crystal & space group & theory & valence-band separation Ev1 − Ev2 [eV] \\
\hline
AgCu2S4Ta & P-42m, No. 111 & r²SCAN & 0.00 \\
Ba5O21Tm8Zn4 & I4/m, No. 87 & r²SCAN & 0.03 \\
lanthanum fluoride sulfide & Pnma, No. 62 & r²SCAN & 0.00 \\
Ga3O14Pb3SbSi2 & P321, No. 150 & r²SCAN & 0.06 \\
Rb2K3InI6 & C2/m & r²SCAN+rVV10 & 0.95 \\
Ra2TeF2 & I4/mmm & r²SCAN+rVV10 & 0.00 \\
Ba2MgSb2 & Ibam, No. 72 & r²SCAN+rVV10 & 0.02 \\
BeH6IrK & P312, No. 149 & r²SCAN & 0.00 \\
BaLa2S4 & Pnma & r²SCAN+rVV10 & 0.00 \\
Na2Sr2MoO6 & C2/m & r²SCAN & 0.15 \\
BaOSeZn & P3m1, No. 156 & r²SCAN & 0.00 \\
HfO6PbRa2 & Fm-3m, No. 225 & r²SCAN & 0.00 \\